NV₄ (space group Pm3̄m) by PBEsol -> DOS near EF (about ±0.2 eV) 1.220 states/eV per atom
HfSiO₄ (hafnium orthosilicate) (space group Cmmm), +1.5% [001] uniaxial strain, lateral dimensions fixed by PBE -> lowest optical-branch frequency at the BZ center (negative for an imaginary mode) 157.7 cm^-1
ZnRh2O4 (space group Fd-3m), on the lattice of MnRh2O4 by r2SCAN -> mean NN distance 2.037 angstrom, ⟨d⟩ from the Zn site to its 4 NNs 2.025 angstrom
NbW2Ge3Si3 (space group I4mm), -2% biaxial strain in the (100) plane by PBEsol (remark: doubtful) -> strain-induced change in total energy 13.52 meV/atom
GePb₄Se₃Te₂ (space group Cm) by PBE -> calculated Eg^dir 0.485 eV
Ga₂Ta₃ (space group P4/mbm) by rSCAN -> DOS near EF (about ±0.2 eV) 0.300 states/eV per atom
O₄SiSn (space group P4̄2₁m) by PBE -> enthalpy of formation -2.02 eV/atom
Ge₃IrPd₃Pt₂ (space group Pm), -3% isotropic strain within the (010) plane by PBEsol -> cell volume per atom 14.8 Å³/atom
HgMg₃S₂Se₂ (space group Cmm2) by r2SCAN+D3(BJ) -> effective mass of electrons 0.20 m₀
HfO₈TaTi₂ (space group Cmmm) by PBEsol -> maximum local spin moment 0.327 μB
SSeZn₂ (space group P4̄m2), +0.5% isotropic strain within the (001) plane by Stillinger-Weber (force field) -> lowest optical-branch frequency at the BZ center (negative for an imaginary mode) 138.6 cm^-1
Bi₃Th₅ (space group P6₃/mcm) by PBEsol -> enthalpy of formation -0.45 eV/atom
HfSe₄Sn (space group Cmmm) by r2SCAN -> calculated Eg 0.00 eV
NbO₄W (space group Cmmm), ε_[001] = +0.75%, uniaxial by PBE -> cell volume per atom 11.7 Å³/atom
CNZr₂ (space group P4/mmm), ε_[001] = -1.5%, uniaxial by PBEsol -> lowest optical-branch frequency at the BZ center (negative for an imaginary mode) 220.0 cm^-1
TiTa3Co8 (space group P3m1) by EAM (force field) -> elastic modulus C44 49.77 GPa
β-Pd3Mg (space group Pm-3m) by r2SCAN -> DOS near EF (about ±0.2 eV) 0.872 states/eV per atom, average band velocity magnitude at EF 3.362 10⁵ m/s
GdZnPO (space group R-3m), +1% uniaxial strain along [1-100], other dimensions held by PBE -> maximum local spin moment 6.877 μB
Pb2SSe (space group P4mm) by rev-vdW-DF2 -> enthalpy of formation -0.60 eV/atom
TiSSe, sheet, on the lattice of HfSSe by LDA -> mean NN distance 2.472 angstrom, distance between the outermost atomic planes 2.732 angstrom, ⟨d⟩ from the Ti site to its 6 NNs 2.501 angstrom
BiTiO3 (space group R3m) by PBE (remark: doubtful: it includes the strain energy of another functional's geometry) -> enthalpy of formation -1.99 eV/atom
BeHgS₂ (space group R3m) by PBE (remark: without LO-TO splitting) -> maximum zone-center phonon frequency (no LO-TO splitting) 578 cm^-1
AsB₆N₅ (space group Cm), at 12 GPa by GFN1-xTB (tight binding) -> calculated Eg 2.52 eV
Mg (magnesium metal) (space group Fm3̄m) by PBE -> volumetric mass density 1.745 g/cm³, mean NN distance 3.198 angstrom, cell parameter a 4.523 angstrom, ⟨d⟩ from the Mg site to its 12 NNs 3.198 angstrom [experimental value: Mg (hcp, P63/mmc): density = 1741 kg/m³]
Al₃AsPSb (space group P3m1) by HSE06@PBE -> calculated Eg^dir 1.226 eV
Si₈TaTi₃ (space group C222) by r2SCAN -> cell volume per atom 14.1 Å³/atom
O₆SnSrTi₂ (space group Fm3̄m) by MACE-MPA-0 (machine-learned potential) -> shear modulus (VRH average) 96.63 GPa, Hill Young's modulus EH 246.5 GPa, elastic modulus C11 311.1 GPa, elastic modulus C12 119.0 GPa, elastic modulus C44 97.05 GPa, Poisson's ratio (Voigt–Reuss–Hill average) 0.276
MoW3S2Se6, sheet by PBE (remark: doubtful) -> CBM depth below vacuum 3.79 eV
Ge₃HfO₈ (space group Cmmm), -1.2% isotropic strain within the (001) plane by PET-MAD-S 1.6 (machine-learned potential) -> cell volume per atom 10.0 Å³/atom
β-Sn3N4 (space group P63/m) by PET-OMAD-S+D3(BJ) (machine-learned potential) -> elastic modulus C11 144.8 GPa, elastic modulus C12 110.3 GPa, elastic modulus C13 72.46 GPa, elastic modulus C33 253.4 GPa, elastic modulus C44 -7.66 GPa
CdMgO₆Sn₂ (space group R3), -1.2% isotropic strain within the (112̄0) plane by PBE -> effective mass of electrons 0.22 m₀
HMo (space group P4₂/mmc) by PET-MAD-S 1.6 (machine-learned potential) -> cell volume per atom 9.3 Å³/atom